tetragonal HfSc2Zn (#123) | WC | average DOS within approximately ±0.2 eV of the Fermi level 1.074 states/eV per atom | average vF 2.218 10⁵ m/s
NbRuNiCu (Pmmm) | HSE06 | average DOS within approximately ±0.2 eV of the Fermi level 0.170 states/eV per atom | average vF 5.011 10⁵ m/s | isotropic shear modulus μ (Hill approximation) 103.7 GPa | VRH Young's modulus 270.1 GPa | Poisson's ratio (Voigt–Reuss–Hill average) 0.303 | polycrystalline P-wave velocity 6.054 km/s
orthorhombic AgSr2 (#58) | AM05 | average DOS within approximately ±0.2 eV of the Fermi level 0.702 states/eV per atom
monoclinic Ca2Si3 (#12) | MS-B86bl (remark: doubtful) | average DOS within approximately ±0.2 eV of the Fermi level 0.364 states/eV per atom
tetragonal Ge2MgPtSr (#119) | WC | average DOS within approximately ±0.2 eV of the Fermi level 0.345 states/eV per atom
tetragonal HgTa8 (#139) | HSE03 | average DOS within approximately ±0.2 eV of the Fermi level 0.656 states/eV per atom
monoclinic BGa2InSb4 (#6), (001) biaxial strain, ε = +3% | HSE06 (remark: doubtful: the average over energy may be far from the value at the Fermi level itself, and can even change the other way) | average DOS within approximately ±0.2 eV of the Fermi level 0.026 states/eV per atom
orthorhombic MoTaW4 (#65) | LDA (VWN) | average DOS within approximately ±0.2 eV of the Fermi level 0.414 states/eV per atom
tetragonal BeCu2PbTe4 (#82) | r2SCAN | average DOS within approximately ±0.2 eV of the Fermi level 0.253 states/eV per atom
Sn3Ge2Si3 (P3m1) | WC | average DOS within approximately ±0.2 eV of the Fermi level 0.171 states/eV per atom
tetragonal BiNY2 (#129), (110) biaxial strain, ε = +2% | AM05 | average DOS within approximately ±0.2 eV of the Fermi level 0.107 states/eV per atom | E_strain 9.872 meV atom⁻¹ | mean in-plane stress σ∥ (positive = tensile) 3.317 GPa
cubic AlO6Sr2Ti (#225), in the unit cell of Sr2ZrAlO6 | PBEsol | average DOS within approximately ±0.2 eV of the Fermi level 0.461 states/eV per atom
Ti2CuAl3 (R-3m) | TM | average DOS within approximately ±0.2 eV of the Fermi level 0.828 states/eV per atom | near-EF spin polarization -12.35 % | maximum spin magnetic moment on a single atom 0.288 μB
cubic ordered Ba0.5Sr0.5Mg2 (#216) | MS0 | average DOS within approximately ±0.2 eV of the Fermi level 0.859 states/eV per atom
orthorhombic N4V3W (#35) | r2SCAN | average DOS within approximately ±0.2 eV of the Fermi level 0.324 states/eV per atom
trigonal MgMn3Se3Te (#156) | PBEsol+SOC (remark: not the ground state) | average DOS within approximately ±0.2 eV of the Fermi level 0.465 states/eV per atom | maximum spin magnetic moment on a single atom 4.351 μB | largest single-atom μ_orb (magnitude) 0.032 μB
Ca3Sc2Os (P4/mmm) | WC | average DOS within approximately ±0.2 eV of the Fermi level 0.883 states/eV per atom
YNi2In4 (I4/mmm) | WC | average DOS within approximately ±0.2 eV of the Fermi level 0.645 states/eV per atom
rhombohedral BaGeO (#166), in the unit cell of BaGeF | HSE12s | average DOS within approximately ±0.2 eV of the Fermi level 0.162 states/eV per atom
rhombohedral CuSiSr2 (#160) | LDA | average DOS within approximately ±0.2 eV of the Fermi level 0.830 states/eV per atom
cubic AlFeMnW (#216), (001)-plane biaxial strain: +2%, cell clamped out of plane | optB88-vdW | average DOS within approximately ±0.2 eV of the Fermi level 0.225 states/eV per atom | average vF 2.101 10⁵ m/s | E_strain 17.20 meV atom⁻¹ | mean in-plane stress σ∥ (positive = tensile) 10.55 GPa
tetragonal Mo2Ta (#129) | HISS | average DOS within approximately ±0.2 eV of the Fermi level 0.333 states/eV per atom
trigonal OY6 (#162), in the unit cell of Sc6O | MVS | average DOS within approximately ±0.2 eV of the Fermi level 1.098 states/eV per atom
Ba2RuZnO6 (Fm-3m), -1% uniaxial strain along [111] | LDA (remark: not the ground state) | average DOS within approximately ±0.2 eV of the Fermi level 0.601 states/eV per atom | near-EF spin polarization 63.40 % | maximum spin magnetic moment on a single atom 1.050 μB